Simulation summary

With SCAN, we obtain for YCu2Ni2In in Imm2 (1/1 SL) a density of states within about 0.4 eV of the Fermi level of 0.598 states/eV per atom.
With MGGAC, we obtain for ZrNiCuAl in P-3m1 a density of states within about 0.4 eV of the Fermi level of 0.494 states/eV per atom.
With DFT-PBEsol, we obtain for ordered Hf2CTe0.5Se0.5 in R3m (1/1 SL) a density of states within about 0.4 eV of the Fermi level of 0.168 states/eV per atom.
With DFT-r2SCAN, we obtain for Y3Sc3Zn2N2 in R-3m (2 + 2 superlattice) a density of states within about 0.4 eV of the Fermi level of 0.670 states/eV per atom.
With DFT-PBEsol, we obtain for V3Mo3Si2 in R-3 (2 + 2 superlattice) a density of states within about 0.4 eV of the Fermi level of 0.511 states/eV per atom, a shear modulus (Hill average) of 137.9 GPa, a Young's modulus (Hill average) of 347.4 GPa, a Poisson's ratio (Hill average) of 0.260, a longitudinal speed of sound in a polycrystal of 7.439 km/s and a transverse speed of sound in a polycrystal of 4.237 km/s.
Calculations on Sn2MoWO8 in Pmm2 (2 + 2 superlattice) with DFT-PBEsol yield a density of states within about 0.4 eV of the Fermi level of 0.516 states/eV per atom.
With DFT (LDA), we obtain for V2SiGeO4 in R-3m (1 + 1 superlattice) a density of states within about 0.4 eV of the Fermi level of 0.590 states/eV per atom.
With DFT-PBEsol, we obtain for BaPt2BiSb in P21/m a density of states within about 0.4 eV of the Fermi level of 0.523 states/eV per atom.
Calculations on Sc2NiRuGa2 in Pmma (1/1 SL) with DFT-PBEsol yield a density of states within about 0.4 eV of the Fermi level of 0.794 states/eV per atom, a shear modulus (Hill average) of 61.10 GPa, a Young's modulus (Hill average) of 160.0 GPa, a Poisson's ratio (Hill average) of 0.309, a longitudinal speed of sound in a polycrystal of 5.634 km/s and a transverse speed of sound in a polycrystal of 2.961 km/s.
Calculations on LaCuZn2Si in Imm2 with DFT-r2SCAN yield a density of states within about 0.4 eV of the Fermi level of 0.366 states/eV per atom.
Calculations on Pt6AlGa in Fm-3m (1 + 1 superlattice) with WC yield a density of states within about 0.4 eV of the Fermi level of 0.594 states/eV per atom.
Calculations on HfTiO in P2/m (1/1 SL) with BEEF-vdW yield a density of states within about 0.4 eV of the Fermi level of 0.372 states/eV per atom.